According to r²SCAN+rVV10, Cs2CoPd2Se4 in Fmmm has a Cs-site Vzz of -5.90 ×10²¹ V/m², a Cs quadrupolar asymmetry parameter ηQ of 0.33, a Cs quadrupolar coupling constant CQ (absolute value) of 0.490 MHz, a highest nuclear quadrupole resonance frequency of cesium of 0.104 MHz, a Co-site Vzz of 11.3 ×10²¹ V/m² and a Co quadrupolar asymmetry parameter ηQ of 0.67. According to r²SCAN+rVV10, TlPb2Cl6 in P42/mnm has a Tl-site Vzz of 3.57 ×10²¹ V/m², a Tl quadrupolar asymmetry parameter ηQ of 0.55, a Pb-site Vzz of 7.40 ×10²¹ V/m² and a Pb quadrupolar asymmetry parameter ηQ of 0.09. According to r²SCAN, Rh₃YbB₂ in P6/mmm has a Rh-site Vzz of 3.32 ×10²¹ V/m², a Rh quadrupolar asymmetry parameter ηQ of 0.59, a B-site Vzz of 0.05 ×10²¹ V/m², a B quadrupolar asymmetry parameter ηQ of 0.00, a B quadrupolar coupling constant CQ (absolute value) of 0.053 MHz and a highest nuclear quadrupole resonance frequency of boron of 0.027 MHz. According to r²SCAN+rVV10, Cs3Al2Bi3 in P21/m has an Al-site Vzz of -1.33 ×10²¹ V/m², an Al quadrupolar asymmetry parameter ηQ of 0.51, an Al quadrupolar coupling constant CQ (absolute value) of 4.70 MHz and a highest nuclear quadrupole resonance frequency of aluminum of 1.35 MHz. According to r²SCAN, CuPd₃Ca₆ in P2₁/m has a Cu-site Vzz of -3.27 ×10²¹ V/m², a Cu quadrupolar asymmetry parameter ηQ of 0.69, a Cu quadrupolar coupling constant CQ (absolute value) of 17.4 MHz and a highest nuclear quadrupole resonance frequency of copper of 9.34 MHz. According to r²SCAN, RhNiLaAsP in P4/nmm has a La-site Vzz of 0.05 ×10²¹ V/m², a La quadrupolar asymmetry parameter ηQ of 0.00, a La quadrupolar coupling constant CQ (absolute value) of 0.260 MHz, a highest nuclear quadrupole resonance frequency of lanthanum of 0.056 MHz, a Ni-site Vzz of -0.55 ×10²¹ V/m² and a Ni quadrupolar asymmetry parameter ηQ of 0.00. At the r²SCAN level, YTa4C4 in I4/m shows an Y-site Vzz of 13.6 ×10²¹ V/m², an Y quadrupolar asymmetry parameter ηQ of 0.00, a Ta-site Vzz of 18.0 ×10²¹ V/m², a Ta quadrupolar asymmetry parameter ηQ of 0.63, a Ta quadrupolar coupling constant CQ (absolute value) of 1383 MHz and a highest nuclear quadrupole resonance frequency of tantalum of 284 MHz. According to r²SCAN, Cs₂CeP₂O₈ in P3̄m1 has a P-site Vzz of -2.73 ×10²¹ V/m² and a P quadrupolar asymmetry parameter ηQ of 0.00. According to r²SCAN, Pd₄BaB in Pnma has a Ba-site Vzz of -10.2 ×10²¹ V/m², a Ba quadrupolar asymmetry parameter ηQ of 0.86, a Ba quadrupolar coupling constant CQ (absolute value) of 58.0 MHz, a highest nuclear quadrupole resonance frequency of barium of 32.4 MHz, a B-site Vzz of -0.64 ×10²¹ V/m² and a B quadrupolar asymmetry parameter ηQ of 0.52. At the r²SCAN level, FeMn₃As₂ in Ibam shows a Fe-site Vzz of -2.33 ×10²¹ V/m², a Fe quadrupolar asymmetry parameter ηQ of 0.76, an As-site Vzz of -0.64 ×10²¹ V/m², an As quadrupolar asymmetry parameter ηQ of 0.55, an As quadrupolar coupling constant CQ (absolute value) of 4.81 MHz and a highest nuclear quadrupole resonance frequency of arsenic of 2.52 MHz. At the r²SCAN+rVV10 level, MgPSe₂S in C2/m shows a Se-site Vzz of 46.7 ×10²¹ V/m², a Se quadrupolar asymmetry parameter ηQ of 0.11, a S-site Vzz of 18.8 ×10²¹ V/m², a S quadrupolar asymmetry parameter ηQ of 0.06, a S quadrupolar coupling constant CQ (absolute value) of 31.6 MHz and a highest nuclear quadrupole resonance frequency of sulfur of 15.8 MHz. At the r²SCAN level, Ca3B2N4 in C2/m shows a B-site Vzz of -3.57 ×10²¹ V/m², a B quadrupolar asymmetry parameter ηQ of 0.01, a B quadrupolar coupling constant CQ (absolute value) of 3.50 MHz and a highest nuclear quadrupole resonance frequency of boron of 1.75 MHz. According to r²SCAN+rVV10, C₉H₅N₃S in P1̄ has a S-site Vzz of 16.3 ×10²¹ V/m², a S quadrupolar asymmetry parameter ηQ of 0.61, a S quadrupolar coupling constant CQ (absolute value) of 27.3 MHz and a highest nuclear quadrupole resonance frequency of sulfur of 14.5 MHz. According to r²SCAN, Y₂C₂Se in C2/c has an Y-site Vzz of -9.57 ×10²¹ V/m², an Y quadrupolar asymmetry parameter ηQ of 0.41, a C-site Vzz of -4.97 ×10²¹ V/m², a C quadrupolar asymmetry parameter ηQ of 0.16, a Se-site Vzz of -2.29 ×10²¹ V/m² and a Se quadrupolar asymmetry parameter ηQ of 0.94. According to r²SCAN, HfZr2Ni4As4 in Pm has a Hf-site Vzz of -15.1 ×10²¹ V/m², a Hf quadrupolar asymmetry parameter ηQ of 0.97, a Hf quadrupolar coupling constant CQ (absolute value) of 1234 MHz and a highest nuclear quadrupole resonance frequency of hafnium of 238 MHz. According to r²SCAN, Cd₂RaRb₂O₄ in C2/m has a Rb-site Vzz of 7.97 ×10²¹ V/m², a Rb quadrupolar asymmetry parameter ηQ of 0.34, a Rb quadrupolar coupling constant CQ (absolute value) of 25.7 MHz, a highest nuclear quadrupole resonance frequency of rubidium of 13.1 MHz, a Ra-site Vzz of -33.5 ×10²¹ V/m² and a Ra quadrupolar asymmetry parameter ηQ of 0.96. According to r²SCAN+rVV10, U₂Rb₂S₅ in Cmce has a Rb-site Vzz of -5.26 ×10²¹ V/m², a Rb quadrupolar asymmetry parameter ηQ of 0.57, a Rb quadrupolar coupling constant CQ (absolute value) of 17.0 MHz and a highest nuclear quadrupole resonance frequency of rubidium of 8.95 MHz. According to r²SCAN+rVV10, NH₄CdPO₄·H₂O in Pnma has a N-site Vzz of 1.08 ×10²¹ V/m², a N quadrupolar asymmetry parameter ηQ of 0.76, a N quadrupolar coupling constant CQ (absolute value) of 0.532 MHz, a highest nuclear quadrupole resonance frequency of nitrogen of 0.500 MHz, a Cd-site Vzz of -2.42 ×10²¹ V/m² and a Cd quadrupolar asymmetry parameter ηQ of 0.10. At the r²SCAN+rVV10 level, C₃₄H₃₀N₄O₂ in P1̄ shows an O-site Vzz of 14.3 ×10²¹ V/m², an O quadrupolar asymmetry parameter ηQ of 0.58, an O quadrupolar coupling constant CQ (absolute value) of 8.84 MHz and a highest nuclear quadrupole resonance frequency of oxygen of 2.51 MHz. According to r²SCAN, Zn₂CuZr₂ in C2/m has a Cu-site Vzz of 5.08 ×10²¹ V/m², a Cu quadrupolar asymmetry parameter ηQ of 0.42, a Cu quadrupolar coupling constant CQ (absolute value) of 27.0 MHz and a highest nuclear quadrupole resonance frequency of copper of 13.9 MHz. At the r²SCAN level, ZnPd₂Ca₃ in Pnma shows a Zn-site Vzz of 7.20 ×10²¹ V/m², a Zn quadrupolar asymmetry parameter ηQ of 0.04, a Zn quadrupolar coupling constant CQ (absolute value) of 21.2 MHz and a highest nuclear quadrupole resonance frequency of zinc of 6.37 MHz. At the r²SCAN level, Al₃La₃Si₂ in Cmcm shows a Si-site Vzz of 1.93 ×10²¹ V/m² and a Si quadrupolar asymmetry parameter ηQ of 0.68. According to r²SCAN+rVV10, PuCu₂Ra₂S₅ in C2/m has a Ra-site Vzz of -16.1 ×10²¹ V/m², a Ra quadrupolar asymmetry parameter ηQ of 0.13, a Cu-site Vzz of 2.03 ×10²¹ V/m², a Cu quadrupolar asymmetry parameter ηQ of 0.42, a Cu quadrupolar coupling constant CQ (absolute value) of 10.8 MHz and a highest nuclear quadrupole resonance frequency of copper of 5.56 MHz. According to r²SCAN+U, VMnLiF₆ in P4₂nm has a Li-site Vzz of -0.054 ×10²¹ V/m², a Li quadrupolar asymmetry parameter ηQ of 0.00, a Li quadrupolar coupling constant CQ (absolute value) of 0.052 MHz, a highest nuclear quadrupole resonance frequency of lithium of 0.026 MHz, a Mn-site Vzz of 2.52 ×10²¹ V/m² and a Mn quadrupolar asymmetry parameter ηQ of 0.27.